Within PET-OMat-S (machine-learned potential), a neutral In vacancy (12-fold site) in LaRuIn5 [P4/mmm] (28-atom cell, from the pure elements) is found to have an E_form of 1.4 eV. Within PET-OMat-S (machine-learned potential), a neutral S-on-Ag antisite in KMgAgS2 [P2/c] (40-atom cell, from the pure elements) is found to have an E_form of 1.1 eV. Within DFT (PBEsol), V_S^0 (6-fold site) in KThCuS3 (potassium thorium copper sulfide) [Cmcm] (relative to the pure elements, supercell of 36 atoms) is found to have an E_form of 4.5 eV. Within SOGGA, V_Fe^0 (site 3 of 4) in intermetallic Fe15Co [Pm-3m] (32-atom cell, Co-rich growth conditions) (remark: doubtful: it includes the strain energy of another functional's geometry) is found to have an E_form of 2.6 eV. Within r2SCAN meta-GGA, V_Cu^0 (site 1 of 2) in intermetallic SrCu [Pnma] (32-atom cell, Cu-rich growth conditions) is found to have an E_form of 0.4 eV. Within DFT (PBEsol), In_Ga^0 (site 1 of 4) in InGa4AlSb6 (indium gallium aluminum antimonide) [Pm] (relative to the pure elements, supercell of 24 atoms) is found to have an E_form of 0.2 eV. A neutral Se vacancy (site 6 of 6) in Cd7Se6Te [R3m] (42-atom cell, from the pure elements) was studied in r2SCAN meta-GGA, where its E_form equals 3.1 eV. Within r2SCAN+D3(BJ)-ATM, C_Si^0 (site 2 of 2) in TiMoSi2C4 [P3m1] (relative to the pure elements, supercell of 32 atoms) is found to have an E_form of 4.5 eV. Within vdW-DF2, V_Pt^0 (site 1 of 4) in CoPt4Ni3Si8 (cobalt platinum nickel silicide) [Pm] (relative to the pure elements, supercell of 32 atoms) (remark: doubtful: it includes the strain energy of another functional's geometry) is found to have an E_form of 0.5 eV. Te_i^0 in Hg2Zn3Te5 (mercury zinc telluride) [Cm] (relative to the pure elements, supercell of 30 atoms) was studied in DFT-LDA (remark: doubtful: it includes the strain energy of another functional's geometry), where its E_form equals 1.5 eV. Ga_i^0 in intermetallic La5Pd2Ga [Fmmm] (relative to the pure elements, supercell of 32 atoms) was studied in r2SCAN+SOC, where its E_form equals -0.3 eV. Within HSE06 hybrid DFT, a neutral Al vacancy in TiVAl2 [I4/mmm] (36-atom cell, from the pure elements) (remark: doubtful: it includes the strain energy of another functional's geometry) is found to have an E_form of 3.3 eV. V_Si^0 (site 4 of 5) in SnSi11 (tin silicide) [C222] (24-atom cell, Sn-rich growth conditions) was studied in DFT-LDA (remark: doubtful: it includes the strain energy of another functional's geometry), where its E_form equals 3.4 eV. V_O^0 (next to 2 In and 1 Sb) in MoIn2SbO8 [Cmmm] (relative to the pure elements, supercell of 24 atoms) was studied in DFT-LDA (remark: not the ground state; doubtful: it includes the strain energy of another functional's geometry), where its E_form equals 2.8 eV. H_i^0 in La2PTe [R-3m] (relative to the pure elements, supercell of 28 atoms) was studied in HSE06 hybrid DFT (remark: doubtful: it includes the strain energy of another functional's geometry), where its E_form equals -0.1 eV. Within DFT (PBEsol), a neutral Cr-on-Mn antisite (site 1 of 2) in Mn2CrGeS6 [R3] (30-atom cell, from the pure elements) is found to have an E_form of -0.2 eV. A neutral B interstitial in Ba2SrPt7B2 [C2/m] (36-atom cell, from the pure elements) was studied in MACE-MPA-0 (machine-learned potential), where its E_form equals 0.6 eV. Within HSE06 hybrid DFT, As_C^0 (next to 6 Nb) in ZrNbCAs [P-3m1] (relative to the pure elements, supercell of 32 atoms) (remark: doubtful: it includes the strain energy of another functional's geometry) is found to have an E_form of 1.3 eV. A neutral Zr-on-Sn antisite in Zr6MnSn2 [P-62m] (27-atom cell, from the pure elements) was studied in r2SCAN meta-GGA, where its E_form equals 1.9 eV. Mo_Ta^0 (site 4 of 5) in intermetallic Ta7Mo [Pmmm] (32-atom cell, Mo-rich growth conditions) was studied in DFT (PBEsol), where its E_form equals -0.2 eV. Within r2SCAN+SOC, V_Ga^0 (site 2 of 3) in intermetallic Ba2Zn3Ga4Sn [P-4m2] (relative to the pure elements, supercell of 30 atoms) (remark: doubtful: it includes the strain energy of another functional's geometry) is found to have an E_form of 0.9 eV. Hf_Pd^0 (next to 1 Ag, 5 Hf and 4 Pd) in intermetallic Hf2Pd3Ag [P4mm] (relative to the pure elements, supercell of 24 atoms) was studied in HSE06 hybrid DFT (remark: doubtful: it includes the strain energy of another functional's geometry), where its E_form equals 3.2 eV. Within DFT (PBEsol), Ni_i^0 in Ra2IrNiO6 (radium iridium nickel oxide) [Fm-3m] (relative to the pure elements, supercell of 30 atoms) is found to have an E_form of 2.5 eV. Ga_i^0 in La2Au4Ga3Sb (lanthanum gold gallium antimonide) [P-4m2] (relative to the pure elements, supercell of 30 atoms) was studied in r2SCAN+SOC (remark: doubtful: it includes the strain energy of another functional's geometry), where its E_form equals 1.6 eV. A neutral S vacancy (site 4 of 7) in CdZn7S7Se [Pm] (32-atom cell, from the pure elements) was studied in MACE-MPA-0+D3(BJ) (machine-learned potential), where its E_form equals 4.0 eV. V_Ta^0 in intermetallic TaCuGaAl [Pmmm] (relative to the pure elements, supercell of 32 atoms) was studied in PET-OMat-S (machine-learned potential), where its E_form equals 0.8 eV. Within r2SCAN+rVV10, a neutral Ni vacancy in HfZrNi4 [F-43m] (24-atom cell, from the pure elements) is found to have an E_form of 2.7 eV. Within r2SCAN meta-GGA, Sc_Ti^0 in Ba3ScTi2O9 (barium scandium titanium oxide) [P-3m1] (relative to the pure elements, supercell of 30 atoms) (remark: doubtful: it includes the strain energy of another functional's geometry) is found to have an E_form of 2.0 eV. Within r2SCAN meta-GGA, a neutral Hf vacancy (3-fold site) in Hf2Zr2N3 [R3m] (28-atom cell, from the pure elements) is found to have an E_form of 3.3 eV. V_O^0 in Ba5Au2O8 (barium gold oxide) [I4/mmm] (relative to the pure elements, supercell of 30 atoms) was studied in HSE06 hybrid DFT (remark: doubtful: it includes the strain energy of another functional's geometry), where its E_form equals 2.2 eV. Within HSE06 hybrid DFT, Y_Ru^0 in intermetallic Y4RuIr2 [R-3m] (relative to the pure elements, supercell of 28 atoms) (remark: doubtful: it includes the strain energy of another functional's geometry) is found to have an E_form of 2.1 eV. V_Pb^0 in Rb2PbTe2 (rubidium lead telluride) [Ibam] (relative to the pure elements, supercell of 30 atoms) was studied in DFT (PBEsol), where its E_form equals 1.1 eV.